Crystal & Case & Method & Remark & Result \\
\hline
non-crystalline In–Ga–Zn oxide with [In]:[Ga]:[Zn] = 3:1:2 & Zn atom (bonded to 4 O; 3.01 Å from the defect) at an O vacancy holding one H (charge -1; as H on metal; the missing O was bonded to 3 In and 1 Zn; nearest metals Zn at 1.7 Å, In at 2.1 Å, In at 2.4 Å, In at 2.5 Å and In at 3.5 Å) & HSE06 on r2SCAN geometries & such values missed their lab check; a learned potential made the glass; it may ionize in a larger cell; metals trap two of the electrons, and in HSE06 such forms are almost never as stable as charge +1 & quadrupole coupling C_Q of ⁶⁷Zn -18.1 MHz \\
free-standing HfO₂ slab (parent phase: tetragonal P42/nmc, orientation: (112), cation layers: 8) & indexed on a 3.6 × 3.6 × 5.2 Å cell, with 3 × (O added as a peroxide) on each face per 36 Å² cell & r2SCAN+rVV10 & not checked against measurements & energy of the crystal that it was cut from relative to the bulk monoclinic (P21/c) phase 127.8 meV per cation \\
gaseous Pd(allyl)H & name: (allyl)hydridopalladium & ωB97M-V//ωB97X-D3(BJ) & not checked against measurements & vertical ionization energy 8.30 eV; vertical electron affinity 0.46 eV; adiabatic electron affinity 0.89 eV; anion vertical detachment energy 1.30 eV \\
β-Si3N4(0001) with 6.0 NH2 and 6.0 NH per nm² & band of the antisymmetric Mo-Cl stretch of Cl bonded to Mo (mixed with the skeletal bend at Mo bonded to three Cl and two N; skeletal bend at Si bonded to four N; one mode per cell) at the reacting site after the step N-MoCl4* + NH3 → N-MoCl3(NH2)* + HCl (earlier: MoCl5 binds at N-H and loses Cl as HCl; one surface proton had also moved), 1.5 nm² cell & r2SCAN+rVV10 & such values missed their lab check in r2SCAN+rVV10; the product may have lower forms; less sure, as it couples to atoms that were held & harmonic wavenumber 325 cm-1; harmonic wavenumber with D in place of H 325 cm-1 \\
monoclinic Ga₂O₃ & O vacancy neighboring a Mg substitutional on Ga (V_O–Mg_Ga), charge +1, on the O site with 4 Ga at 1.87 to 2.08 Å and the Ga site with 6 O at 1.94 to 2.08 Å, atom: Mg with 5 O at 1.91 to 2.11 Å, part of the defect & PBEsol ΔSCF on r2SCAN geometries & such values missed their lab check, which had only other elements; the frozen core may make Mg's shifts 10 to 20% too large & core-level Mg 2p binding-energy shift (relative to Mg on Ga's site at charge -1) 1.03 eV \\
Si(100)-(2×1), with one Cl on each dimer atom & etch step (*Si)2(*SiCl)Si• + Br2(g) → (*Si)2(*SiCl)SiBr + Br(g) (the dangling bond taking Br from Br2), 1.18 nm² cell & HSE06-D3(BJ)//r2SCAN+rVV10 with a ωB97M-V cluster correction & r2SCAN+rVV10 missed its lab check on barriers; no saddle was found; semilocal DFT tends to lower or remove radicals' barriers & overall barrier (largest rise from any state to a later one, desorption included) 0.17 eV \\
gas-phase dissociative ionization e⁻ + Nb(NMe2)2 → Nb(NMe2)⁺ + NMe2 + 2 e⁻ & - & ωB97M-V//ωB97X-D3(BJ) & not checked against measurements & thermochemical threshold energy at 0 K 9.48 eV \\
aqueous-phase water attack that cleaves the Si-O bond of a low-k carbon-doped oxide model (the Si(CH₃)₂(OH)-OSi(OH)₃ cluster) & 3 further explicit waters, in pure water, associative path & ωB97M-V/SMD//B3LYP-D4 & this method missed its lab check & electronic energy of the product complex relative to the separated reactants -43.7 kJ/mol \\
the reaction RhH(CO)2* + H* → Rh(CO)2* + H2* on Al/Rh-terminated RhAl(110) & - & RPBE//rev-vdW-DF2 & - & activation barrier from the separately adsorbed reactants 1.81 eV \\
bare Ru(0001) & band of the C-H stretch of CH3 bonded to Ru and Si (the highest in wavenumber of 3 such; 2 modes per cell) at the reacting site before the step Cl* + SiMe3* → SiMe3Cl (earlier: SiMe3Cl dissociates at its bond to Cl), 1.0 nm² cell & rev-vdW-DF2 & - & mean length of the stretching bonds 1.103 Å \\
gas-phase formation of MoO₂(CH₃O)Cl and HCl from MoO₂Cl₂ and CH₃OH by protonolysis & - & transition-state theory with Eckart tunneling on ωB97M-V//ωB97X-D3(BJ) & this method missed its lab check on rates & log10 of the rate constant in cm³ molecule⁻¹ s⁻¹ (100 °C, high-pressure limit) -18.4; log10 of the rate constant in cm³ molecule⁻¹ s⁻¹ (200 °C, high-pressure limit) -17.5; log10 of the rate constant in cm³ molecule⁻¹ s⁻¹ (300 °C, high-pressure limit) -16.9; log10 of the rate constant in cm³ molecule⁻¹ s⁻¹ (400 °C, high-pressure limit) -16.5 \\
bare Co(0001) substrate & ordered monolayer of the sulfonic acid C18H38O3S (R-SO3H → RSO3* + ½ H2, R = octadecyl), 3.81 molecules per nm², 1 per cell & optB88-vdW on rev-vdW-DF2 geometries & not checked against measurements; noisy by about 0.05 eV & work function of the uncoated surface 5.24 eV \\